Crystal; Symmetry; Case; measured; Functional; Remark; Result
VSn3S7Se; P3m1; -; -; LDA; -; magnetic moment per atom 0.09 μB/atom
ZrTi3S8; -; 2D sheet; -; HSE06; -; electron affinity 5.48 eV
TaNiSi2; I4/mmm; at a pressure of 5 GPa; -; MACE-MPA-0 (machine-learned potential); -; cell volume per atom 13.2 A^3/atom
FeCoB2; P21/m; -; -; PET-OMat-S (machine-learned potential); -; bulk modulus K 280 GPa
sphalerite zinc selenide; -; under biaxial strain of +3% in the (001) plane, other dimensions fixed; -; r²SCAN; -; "strain-induced change in total energy 15.45 meV atom⁻¹; mean biaxial stress (tension positive) 3.804 GPa"
Be3HgS2Se2; R3m; -; -; PBE; -; harmonic mean of the directional hole effective masses 0.387 m_0
cubic cesium zirconium iodide; -; biaxial ε_∥ = +1.6%, (001) plane; -; PET-OMAD-S (machine-learned potential); -; "strain-induced change in total energy 1.020 meV atom⁻¹; mean biaxial stress (tension positive) 0.236 GPa"
Cs3ZnCl5; I4/mcm; +1% [100] uniaxial strain; -; PBE; -; electron band mass 0.42 m_0
W2MoGeSi5; Cm; biaxial ε_∥ = -0.75%, (001) plane; -; LDA; doubtful; density of states N(E) averaged over approximately E_F ± 0.2 eV 0.107 states/eV per atom
Eu2MnGa8; P4/mmm; -; -; PBE+U; -; cell volume per atom 20.4 A^3/atom
RbVMnO6; Imma; biaxial ε_∥ = +1.5%, (100) plane; -; LDA; -; "density of states N(E) averaged over approximately E_F ± 0.4 eV 0.434 states/eV per atom; degree of spin polarisation around E_F 72.41 %; largest local spin magnetic moment μ_spin 0.804 μB; strain-induced change in total energy 4.888 meV atom⁻¹; mean biaxial stress (tension positive) 4.180 GPa"
Co9PtNi2; P4/mmm; -; -; PBEsol; -; enthalpy of formation 0.00 eV per atom
titanium dioxide (TiO2); P6422; -; TiO2 (anatase, I41/amd): smallest direct gap = 3.5 eV; AM05; -; calculated minimum direct band gap 3.464 eV
TiTaAl6; Cmmm; -; -; r²SCAN; -; "lattice parameter a 5.407 Å; b-axis length 8.551 Å; unit-cell edge length c 5.409 Å; D_calc 5.188 g cm⁻³; average nearest-neighbor distance 2.700 Å; d_min(Ti–first shell) 2.703 Å"
Pb2SnTiO6; Pmm2; -; -; TPSS; doubtful; harmonic mean of the directional hole effective masses 0.673 m_0
CoNiAl4; R-3m; -; -; PET-OMat-S (machine-learned potential); -; enthalpy of formation -0.37 eV per atom